Relaxed structures from a DFT study of In on Ge's site at the 30° Shockley partial in Ge (Fd-3m)

They can include metastable forms and reference structures, such as a clean host or a free molecule. Learned potentials proposed many of the starting structures, and made any amorphous part.

The defect in the dipole's cell (Ge575In, charge -1), relaxed in r2SCAN:
576
Lattice="21.4749 -19.7064 0.976 20.3655 19.7064 -0.8394 0 0 16.0607" pbc="T T T"
Ge 12.52 9.403 -0.329
Ge 28.771 10.254 -0.281
Ge 17.225 6.144 -0.162
Ge 26.493 6.965 -0.191
Ge 26.471 9.414 -0.199
Ge 14.855 10.234 -0.212
Ge 14.878 12.706 -0.193
Ge 21.943 2.859 -0.055
Ge 17.28 3.686 -0.095
Ge 24.245 3.686 -0.083
Ge 24.188 6.14 -0.137
Ge 19.547 6.959 -0.134
Ge 19.525 9.417 -0.148
Ge 21.845 10.234 -0.145
Ge 21.853 12.693 -0.113
Ge 17.221 13.514 -0.12
Ge 24.168 13.515 -0.142
Ge 24.207 15.971 -0.074
Ge 17.307 15.975 -0.029
Ge 19.638 16.807 -0.01
Ge 19.746 -0.418 0.085
Ge 15.2 0.402 0.071
Ge 22.044 0.404 0.06
Ge 12.935 -0.431 0.152
Ge 12.969 -2.901 0.285
Ge 26.861 -2.867 0.271
Ge 29.332 -6.943 0.419
Ge 10.748 -6.303 0.46
Ge 31.669 -6.082 0.515
Ge 10.742 -3.896 0.458
Ge 31.651 -3.577 0.471
Ge 8.41 -7.022 0.584
Ge 6.143 -2.896 0.704
Ge 34.04 -2.834 0.872
Ge 6.203 -0.41 0.879
Ge 3.947 0.428 0.978
Ge 41.299 -0.425 1.116
Ge 39.016 0.418 1.177
Ge 4.233 2.887 1.203
Ge 34.267 -0.385 1.345
Ge 6.603 3.688 1.282
Ge 6.649 6.156 1.368
Ge 34.561 3.773 1.498
Ge 34.582 6.21 1.541
Ge 8.998 6.942 1.58
Ge 11.35 10.27 1.639
Ge 32.256 2.999 1.715
Ge 29.957 7.012 1.671
Ge 29.943 9.45 1.695
Ge 9.6 -0.654 1.794
Ge 11.436 2.808 1.754
Ge 13.758 3.664 1.834
Ge 13.716 6.128 1.751
Ge 27.662 6.166 1.809
Ge 16.042 6.957 1.83
Ge 16.03 9.422 1.809
Ge 25.313 10.23 1.818
Ge 25.314 12.679 1.845
Ge 18.458 2.861 1.937
Ge 25.415 2.868 1.926
Ge 20.77 3.68 1.94
Ge 27.704 3.716 1.864
Ge 20.713 6.136 1.882
Ge 23.026 6.956 1.871
Ge 23.003 9.41 1.859
Ge 18.36 10.235 1.858
Ge 18.375 12.697 1.891
Ge 20.702 13.517 1.906
Ge 30.089 -0.393 2.008
Ge 25.55 0.411 2.014
Ge 20.764 15.975 1.987
Ge 23.083 16.807 1.963
Ge 16.287 -0.424 2.132
Ge 23.25 -0.416 2.059
Ge 11.75 0.381 2.134
Ge 18.585 0.407 2.09
Ge 18.767 -16.815 2.195
Ge 21.088 -15.985 2.173
Ge 21.139 -13.526 2.248
Ge 21.057 -3.69 2.212
Ge 16.419 -2.879 2.222
Ge 23.365 -2.872 2.218
Ge 16.525 -12.686 2.307
Ge 23.466 -12.707 2.263
Ge 16.525 -10.237 2.332
Ge 23.483 -10.245 2.295
Ge 18.836 -9.419 2.292
Ge 25.812 -9.43 2.342
Ge 18.813 -6.965 2.279
Ge 25.801 -6.965 2.32
Ge 14.172 -6.166 2.346
Ge 21.125 -6.146 2.267
Ge 14.127 -3.712 2.29
Ge 28.083 -3.675 2.313
Ge 28.131 -6.143 2.4
Ge 9.584 -3.011 2.433
Ge 30.41 -2.822 2.406
Ge 32.241 0.642 2.352
Ge 30.495 -10.277 2.509
Ge 11.895 -9.46 2.456
Ge 11.882 -7.021 2.48
Ge 32.84 -6.947 2.564
Ge 7.256 -6.218 2.612
Ge 7.28 -3.779 2.655
Ge 35.19 -6.162 2.782
Ge 7.579 0.375 2.802
Ge 35.234 -3.693 2.869
Ge 37.609 -2.898 2.949
Ge 2.833 -0.426 2.981
Ge 0.549 0.417 3.043
Ge 37.894 -0.438 3.175
Ge 35.635 0.397 3.274
Ge 7.802 2.823 3.271
Ge 35.696 2.884 3.45
Ge 10.178 6.08 3.624
Ge 33.427 7.013 3.568
Ge 10.174 3.583 3.686
Ge 31.097 3.885 3.69
Ge 31.09 6.292 3.691
Ge 12.513 6.937 3.726
Ge 12.514 9.424 3.679
Ge 28.788 10.237 3.734
Ge 26.5 6.98 3.821
Ge 26.475 9.427 3.816
Ge 14.852 10.243 3.803
Ge 14.869 12.716 3.833
Ge 14.954 2.845 3.883
Ge 28.866 2.893 3.861
Ge 17.273 3.677 3.924
Ge 24.25 3.686 3.93
Ge 17.219 6.137 3.855
Ge 24.198 6.141 3.876
Ge 19.542 6.954 3.882
Ge 19.527 9.413 3.866
Ge 21.847 10.234 3.87
Ge 21.861 12.692 3.899
Ge 17.212 13.519 3.901
Ge 24.18 13.514 3.871
Ge 24.236 15.973 3.935
Ge 28.905 0.421 3.988
Ge 21.947 2.863 3.959
Ge 17.265 15.981 3.986
Ge 19.606 16.807 4.004
Ge 19.792 -0.414 4.087
Ge 26.639 -0.414 4.074
Ge 15.076 0.395 4.121
Ge 22.089 0.409 4.062
Ge 22.221 -16.817 4.173
Ge 17.633 -15.98 4.227
Ge 24.56 -15.986 4.196
Ge 17.586 -3.697 4.232
Ge 24.556 -3.694 4.242
Ge 19.884 -2.87 4.204
Ge 12.768 -0.458 4.232
Ge 17.671 -13.523 4.294
Ge 24.621 -13.525 4.275
Ge 19.986 -12.702 4.265
Ge 26.961 -12.713 4.341
Ge 19.994 -10.244 4.296
Ge 15.366 -9.422 4.35
Ge 22.314 -9.426 4.299
Ge 15.345 -6.973 4.342
Ge 22.293 -6.967 4.284
Ge 17.65 -6.15 4.287
Ge 24.615 -6.153 4.312
Ge 12.972 -2.905 4.308
Ge 26.873 -2.864 4.281
Ge 13.067 -10.263 4.433
Ge 26.988 -10.242 4.365
Ge 29.336 -6.944 4.437
Ge 29.328 -9.429 4.488
Ge 10.7 -6.173 4.484
Ge 31.677 -6.093 4.538
Ge 10.684 -3.71 4.492
Ge 31.683 -3.598 4.467
Ge 8.407 -7.022 4.602
Ge 6.192 -2.926 4.708
Ge 6.402 -0.459 4.824
Ge 34.075 -2.86 4.884
Ge 4.101 0.408 4.942
Ge 32.308 0.636 4.921
Ge 41.227 -0.426 5.174
Ge 38.939 0.413 5.249
Ge 4.257 2.878 5.206
Ge 34.446 -0.425 5.257
Ge 6.618 3.679 5.277
Ge 6.659 6.15 5.372
Ge 34.584 3.775 5.478
Ge 34.59 6.212 5.549
Ge 32.288 2.988 5.598
Ge 9.004 6.94 5.59
Ge 29.952 7.017 5.739
Ge 29.942 9.453 5.738
Ge 11.348 10.272 5.658
Ge 11.405 2.79 5.782
Ge 13.741 3.643 5.848
Ge 13.706 6.112 5.761
Ge 27.656 6.167 5.822
Ge 16.034 6.949 5.844
Ge 16.027 9.417 5.821
Ge 25.311 10.228 5.837
Ge 30.258 -0.365 5.918
Ge 25.41 2.869 5.946
Ge 27.698 3.718 5.859
Ge 20.715 6.138 5.896
Ge 23.028 6.955 5.883
Ge 23.001 9.409 5.874
Ge 18.359 10.23 5.869
Ge 18.38 12.692 5.9
Ge 25.308 12.675 5.868
Ge 20.707 13.515 5.914
Ge 18.463 2.862 5.95
Ge 20.773 3.682 5.955
Ge 20.773 15.974 5.981
Ge 23.095 16.808 5.96
Ge 16.326 -0.424 6.099
Ge 23.22 -0.417 6.104
Ge 18.614 0.408 6.073
Ge 25.51 0.413 6.077
Ge 18.752 -16.819 6.219
Ge 21.077 -15.984 6.196
Ge 21.055 -3.692 6.221
Ge 16.424 -2.879 6.233
Ge 23.361 -2.873 6.222
Ge 21.133 -13.525 6.267
Ge 16.53 -12.684 6.315
Ge 23.46 -12.702 6.282
Ge 16.526 -10.234 6.347
Ge 23.483 -10.24 6.311
Ge 18.837 -9.419 6.309
Ge 18.811 -6.965 6.298
Ge 25.808 -6.957 6.336
Ge 21.123 -6.148 6.285
Ge 14.133 -3.715 6.314
Ge 28.1 -3.657 6.325
Ge 11.575 0.355 6.256
Ge 11.895 -9.462 6.444
Ge 25.814 -9.424 6.361
Ge 11.886 -7.026 6.443
Ge 14.178 -6.168 6.355
Ge 28.141 -6.13 6.415
Ge 30.441 -2.804 6.38
Ge 30.496 -10.28 6.526
Ge 32.833 -6.944 6.6
Ge 7.248 -6.224 6.634
Ge 9.551 -3 6.584
Ge 7.258 -3.787 6.706
Ge 35.181 -6.158 6.814
Ge 35.217 -3.686 6.922
Ge 2.901 -0.424 6.934
Ge 7.392 0.411 6.927
Ge 37.584 -2.889 6.981
Ge 0.615 0.417 7.008
Ge 37.739 -0.418 7.244
Ge 9.53 -0.648 7.258
Ge 7.765 2.844 7.304
Ge 35.433 0.444 7.364
Ge 35.652 2.912 7.475
Ge 10.168 6.081 7.643
Ge 33.431 7.014 7.579
Ge 10.154 3.588 7.707
Ge 31.156 3.697 7.692
Ge 31.139 6.161 7.697
Ge 12.512 6.921 7.734
Ge 12.522 9.397 7.682
Ge 26.493 6.964 7.84
Ge 26.471 9.413 7.833
Ge 14.854 10.236 7.815
Ge 28.771 10.253 7.751
Ge 14.876 12.709 7.849
Ge 29.057 0.476 7.928
Ge 14.966 2.85 7.895
Ge 28.858 2.913 7.859
Ge 17.28 3.686 7.936
Ge 24.245 3.686 7.948
Ge 17.225 6.144 7.868
Ge 24.188 6.14 7.894
Ge 19.546 6.959 7.897
Ge 19.525 9.418 7.883
Ge 21.845 10.234 7.886
Ge 21.853 12.693 7.917
Ge 17.22 13.516 7.906
Ge 24.168 13.515 7.889
Ge 21.943 2.859 7.976
Ge 17.305 15.977 7.978
Ge 24.207 15.972 7.956
Ge 19.638 16.807 8.002
Ge 19.746 -0.417 8.116
Ge 26.759 -0.409 8.051
Ge 15.2 0.402 8.102
Ge 22.045 0.404 8.092
Ge 22.236 -16.817 8.179
Ge 17.611 -15.984 8.247
Ge 24.574 -15.989 8.199
Ge 17.586 -3.694 8.25
Ge 24.546 -3.688 8.243
Ge 19.887 -2.872 8.221
Ge 12.935 -0.431 8.184
Ge 17.659 -13.525 8.311
Ge 24.627 -13.528 8.282
Ge 19.978 -12.704 8.283
Ge 19.994 -10.245 8.311
Ge 22.313 -9.425 8.316
Ge 22.299 -6.966 8.299
Ge 17.64 -6.15 8.305
Ge 24.622 -6.148 8.327
Ge 12.97 -2.901 8.318
Ge 26.859 -2.866 8.28
Ge 26.967 -12.722 8.35
Ge 13.05 -10.245 8.447
Ge 26.99 -10.249 8.379
Ge 15.361 -9.428 8.366
Ge 15.334 -6.978 8.36
Ge 29.327 -9.431 8.504
Ge 29.331 -6.945 8.457
Ge 10.748 -6.302 8.491
Ge 10.742 -3.896 8.491
Ge 31.64 -3.577 8.477
Ge 8.411 -7.023 8.616
Ge 31.665 -6.083 8.571
Ge 6.144 -2.896 8.733
Ge 34.03 -2.843 8.936
Ge 6.203 -0.41 8.909
Ge 3.947 0.427 9.007
Ge 41.296 -0.426 9.14
Ge 39.012 0.417 9.204
Ge 4.232 2.885 9.233
Ge 6.601 3.685 9.311
Ge 34.259 -0.39 9.389
Ge 6.648 6.151 9.398
Ge 34.558 3.773 9.524
Ge 34.581 6.21 9.568
Ge 8.997 6.938 9.608
Ge 29.958 7.009 9.703
Ge 29.943 9.448 9.726
Ge 11.361 10.24 9.652
Ge 9.6 -0.654 9.825
Ge 11.435 2.809 9.784
Ge 32.257 2.99 9.752
Ge 13.713 6.131 9.777
Ge 27.665 6.156 9.835
Ge 16.028 9.422 9.839
Ge 25.313 10.229 9.85
Ge 13.757 3.667 9.862
Ge 27.711 3.703 9.89
Ge 20.713 6.137 9.914
Ge 16.041 6.958 9.859
Ge 23.026 6.955 9.902
Ge 23.002 9.41 9.89
Ge 18.357 10.238 9.887
Ge 18.374 12.701 9.92
Ge 25.313 12.678 9.876
Ge 20.701 13.518 9.934
Ge 30.063 -0.361 10.006
Ge 25.554 0.41 10.046
Ge 18.459 2.861 9.968
Ge 25.418 2.866 9.955
Ge 20.772 3.68 9.972
Ge 20.757 15.977 10.01
Ge 23.078 16.806 9.989
Ge 23.254 -0.418 10.088
Ge 18.587 0.407 10.121
Ge 18.765 -16.816 10.223
Ge 21.087 -15.986 10.202
Ge 21.068 -3.69 10.238
Ge 23.38 -2.873 10.242
Ge 16.288 -0.422 10.164
Ge 11.749 0.382 10.164
Ge 21.138 -13.527 10.277
Ge 16.524 -12.687 10.337
Ge 23.464 -12.708 10.294
Ge 23.482 -10.246 10.325
Ge 18.837 -9.419 10.322
Ge 18.815 -6.965 10.309
Ge 21.127 -6.146 10.298
Ge 14.129 -3.712 10.322
Ge 28.061 -3.668 10.311
Ge 16.421 -2.877 10.255
Ge 30.338 -2.764 10.349
Ge 16.525 -10.237 10.362
Ge 25.81 -9.431 10.374
Ge 25.807 -6.964 10.353
Ge 14.173 -6.166 10.377
Ge 28.136 -6.14 10.439
Ge 32.231 0.631 10.395
Ge 30.495 -10.284 10.542
Ge 11.896 -9.46 10.487
Ge 11.882 -7.022 10.511
Ge 9.582 -3.011 10.464
Ge 32.844 -6.994 10.605
Ge 7.255 -6.217 10.643
Ge 7.278 -3.779 10.687
Ge 35.184 -6.158 10.82
Ge 7.578 0.374 10.833
Ge 35.275 -3.684 10.924
Ge 37.635 -2.899 10.961
Ge 2.83 -0.427 11.009
Ge 0.545 0.413 11.07
Ge 37.895 -0.438 11.203
Ge 35.644 0.42 11.299
Ge 7.801 2.822 11.301
Ge 35.703 2.899 11.473
Ge 33.428 7.012 11.598
Ge 10.172 3.583 11.716
Ge 31.1 3.88 11.725
Ge 10.177 6.079 11.654
Ge 31.092 6.287 11.723
Ge 12.514 9.417 11.71
Ge 12.514 6.934 11.757
Ge 26.477 9.421 11.846
Ge 14.851 10.241 11.834
Ge 28.788 10.237 11.764
Ge 14.951 2.851 11.914
Ge 28.868 2.889 11.896
Ge 17.218 6.138 11.885
Ge 24.199 6.139 11.906
Ge 19.541 6.956 11.912
Ge 26.504 6.971 11.851
Ge 19.524 9.416 11.896
Ge 21.844 10.235 11.9
Ge 14.871 12.714 11.863
Ge 21.859 12.695 11.93
Ge 17.212 13.521 11.931
Ge 24.178 13.515 11.901
Ge 28.911 0.42 12.025
Ge 21.951 2.861 11.989
Ge 17.273 3.678 11.954
Ge 24.254 3.683 11.961
Ge 17.271 15.984 12.015
Ge 24.228 15.974 11.966
Ge 19.609 16.806 12.034
Ge 19.796 -0.414 12.117
Ge 26.645 -0.415 12.106
Ge 22.095 0.406 12.093
Ge 22.217 -16.821 12.202
Ge 24.555 -15.993 12.225
Ge 19.895 -2.87 12.234
Ge 15.075 0.399 12.151
Ge 17.639 -15.974 12.256
Ge 17.674 -13.519 12.324
Ge 24.614 -13.534 12.305
Ge 19.988 -12.699 12.295
Ge 19.996 -10.242 12.326
Ge 22.315 -9.425 12.33
Ge 22.297 -6.966 12.315
Ge 24.619 -6.152 12.343
Ge 17.652 -6.15 12.318
Ge 17.594 -3.696 12.262
Ge 24.566 -3.692 12.274
Ge 12.971 -2.904 12.339
Ge 26.883 -2.865 12.309
Ge 12.767 -0.457 12.262
Ge 26.951 -12.727 12.371
Ge 26.977 -10.263 12.395
Ge 15.367 -9.422 12.38
Ge 15.346 -6.972 12.372
In 31.714 -3.576 12.446
Ge 13.068 -10.264 12.463
Ge 29.308 -9.452 12.518
Ge 29.342 -6.981 12.469
Ge 10.7 -6.173 12.515
Ge 10.684 -3.71 12.522
Ge 8.407 -7.022 12.632
Ge 31.678 -6.181 12.569
Ge 6.186 -2.926 12.739
Ge 34.177 -2.815 12.947
Ge 6.4 -0.459 12.855
Ge 4.098 0.406 12.972
Ge 32.317 0.608 12.969
Ge 41.227 -0.428 13.204
Ge 4.254 2.875 13.237
Ge 34.494 -0.395 13.295
Ge 38.941 0.413 13.278
Ge 6.615 3.677 13.307
Ge 6.657 6.146 13.402
Ge 34.583 3.773 13.509
Ge 32.29 2.97 13.628
Ge 34.59 6.21 13.579
Ge 9.002 6.936 13.621
Ge 11.356 10.25 13.704
Ge 11.404 2.791 13.813
Ge 13.702 6.119 13.798
Ge 29.953 7.016 13.769
Ge 29.943 9.453 13.768
Ge 13.739 3.649 13.882
Ge 27.703 3.709 13.899
Ge 20.715 6.137 13.925
Ge 27.658 6.161 13.856
Ge 16.034 6.95 13.876
Ge 23.028 6.955 13.912
Ge 16.026 9.416 13.852
Ge 23.001 9.409 13.903
Ge 18.357 10.232 13.901
Ge 25.312 10.226 13.865
Ge 18.379 12.694 13.93
Ge 25.307 12.675 13.897
Ge 20.706 13.516 13.947
Ge 30.249 -0.37 13.975
Ge 18.464 2.862 13.98
Ge 25.413 2.866 13.979
Ge 20.775 3.681 13.984
Ge 20.766 15.975 14.019
Ge 23.09 16.808 13.995
Ge 16.326 -0.423 14.128
Ge 23.226 -0.419 14.137
Ge 18.615 0.408 14.102
Ge 25.517 0.41 14.11
Ge 18.753 -16.818 14.249
Ge 21.077 -15.985 14.226
Ge 21.133 -13.525 14.297
Ge 16.53 -12.684 14.346
Ge 23.459 -12.703 14.312
Ge 23.482 -10.24 14.342
Ge 18.838 -9.418 14.339
Ge 18.813 -6.965 14.329
Ge 21.125 -6.147 14.315
Ge 14.135 -3.715 14.342
Ge 21.064 -3.691 14.255
Ge 16.426 -2.879 14.261
Ge 23.374 -2.874 14.259
Ge 11.574 0.356 14.286
Ge 16.527 -10.235 14.377
Ge 25.813 -9.425 14.389
Ge 25.815 -6.956 14.365
Ge 14.179 -6.168 14.384
Ge 28.147 -6.127 14.435
Ge 28.087 -3.648 14.38
Ge 11.896 -9.464 14.474
Ge 11.887 -7.027 14.473
Ge 30.393 -2.787 14.485
Ge 30.495 -10.285 14.554
Ge 32.836 -6.983 14.618
Ge 9.549 -3 14.613
Ge 7.247 -6.223 14.664
Ge 7.255 -3.787 14.735
Ge 35.177 -6.157 14.839
Ge 35.273 -3.682 14.948
Ge 37.617 -2.891 15.032
Ge 2.9 -0.424 14.966
Ge 0.614 0.416 15.04
Ge 7.391 0.412 14.958
Ge 9.529 -0.648 15.288
Ge 37.75 -0.416 15.278
Ge 7.764 2.844 15.335
Ge 35.456 0.47 15.395
Ge 35.662 2.929 15.51
Ge 33.432 7.012 15.61
Ge 10.154 3.588 15.739
Ge 31.154 3.698 15.716
Ge 10.168 6.081 15.675
Ge 31.139 6.161 15.727
Ge 12.51 6.925 15.78
Ge 14.966 2.85 15.926
Ge 28.858 2.91 15.912
Ge 29.065 0.469 15.98
Ge 26.765 -0.41 16.09
Ge 22.235 -16.817 16.21
Ge 24.573 -15.989 16.23
Ge 17.62 -15.977 16.279
Ge 17.664 -13.52 16.342
Ge 24.627 -13.527 16.312
Ge 19.981 -12.701 16.313
Ge 19.995 -10.243 16.343
Ge 22.315 -9.424 16.346
Ge 22.3 -6.965 16.329
Ge 17.64 -6.15 16.334
Ge 17.585 -3.695 16.278
Ge 24.546 -3.686 16.297
Ge 19.887 -2.872 16.25
Ge 26.967 -12.721 16.38
Ge 26.99 -10.248 16.407
Ge 15.361 -9.428 16.396
Ge 15.334 -6.978 16.39
Ge 24.622 -6.147 16.355
Ge 13.051 -10.247 16.478
Ge 29.327 -9.429 16.53
